Calculated properties

| Crystal | Space group | System | Method | Result |
|---|---|---|---|---|
| monoclinic ordered GeS0.125Se0.875 | Pm | -3% equibiaxial strain in (001) | LAK | conduction-band effective mass 0.23 m0 |
| hexagonal WSeTe | P6_3mc | - | rev-vdW-DF2 | volume per atom 24 Å^3/atom |
| YAgOTe | P3m1 | - | r2SCAN+D3(BJ)-ATM | formation energy -1.5 eV/atom |
| AgCuCoSn | Pmm2 | - | DFT-PBE | density of states N(E) averaged over approximately EF ± 0.2 eV 0.442 states/eV per atom |